formula & method & remark & reaction energy (each species adsorbed separately) [eV] \\
\hline
the reaction AlH3Cl* → AlH2Cl* + H* on Mo(110) & r2SCAN+rVV10//rev-vdW-DF2 & this method puts whole depositions too far uphill; a bond is so stretched that an adsorbate may be little more than its pieces & -0.57 \\
the reaction CN* → C* + N* on Ru(10-15) & optB88-vdW//rev-vdW-DF2 & not checked against measurements & 0.02 \\